crystal, space group, system, method, remark, effective mass of electrons [m₀], observed
CuI (copper iodide), P3m1, "ε_biax = +2% in the (0001) plane, all other strains zero", GLLB-SC, -, 0.24, "unstrained CuI (F-43m): electron mass 0.3 m_e (from emission band temperature shift, exciton-electron collision emission)"
BaCaZr2O6, P4/mmm, -, PBE, -, 0.51, -
TiSiO₄, R-3m, under an applied pressure of 4 GPa, PBE, -, 1.25, -
AlB5N6, Amm2, at 4 GPa, rev-vdW-DF2, doubtful, 0.86, -
YNbO₄ (yttrium niobium oxide), P2₁, -, r2SCAN, -, 1.55, -
NaLaTi₂O₆ (sodium lanthanum titanium oxide), I-42m, strained +1.5% in shear between [110] and [001], PBEsol, "doubtful: the cells may differ in a second way, such as a distortion that only some of them made, so their differences needn't come from the stated change", 0.76, -
Pb2TiSnO6, I4mm, at 1.5 GPa, PBE, doubtful, 0.66, -
beta-GaAlO₃, -, uniaxial [010] strain of +3%, PBE, -, 0.30, -